Simulation summary

Task: estimate the DFT (PBEsol) result for the point defect Au_Rh in L12 Rh3V (1/24 substitution).
Answer: substitution energy 0.75 eV

Q: What does MS1 give for B2AsP (Pmc2_1)?
A: The volume per atom is 12.7 Å³/atom.

Q: What does DFT (PBEsol) give for L21 AlCo2Mn?
A: The D(E) averaged from about 0.4 eV below to about 0.4 eV above EF is 0.712 states/eV per atom, the spin polarization near the Fermi level is 68.13 % and the maximum atom-resolved spin moment is 2.604 Bohr magnetons.

Task: estimate the r2SCAN meta-GGA result for a neutral Si vacancy (site 5 of 5) in Ge2Si9C (Cm) (36-atom cell, from the pure elements).
Answer: formation energy E_f 2.59 eV

Q: What does r2SCAN meta-GGA give for P substituting for Ge (site 4 of 4) in Sn5Ge7 (P-4m2) (1 in 14)?
A: The substitution energy is 0.37 eV.

Q: What does rVV10 give for the point defect Cl_Se (site 2 of 5) in Al4Ga4Te3Se5 (P3m1) (1/20 substitution) (remark: doubtful: the moment doesn't fit the electron count, so bands are partly filled on this k-mesh)?
A: The calculated gap between the highest occupied and lowest unoccupied levels is 0.000 eV.

Task: estimate the r2SCAN meta-GGA result for the point defect Au_In in L12 InPt3 (1/8 substitution).
Answer: substitution energy 2.25 eV

Task: estimate the HSE06 hybrid DFT result for a neutral In vacancy in InGaAl2N4 (Amm2) (32-atom cell).
Answer: calculated gap between the highest occupied and lowest unoccupied levels 0.805 eV, net spin magnetisation per cell 3 Bohr magnetons and maximum atom-resolved spin moment 0.552 Bohr magnetons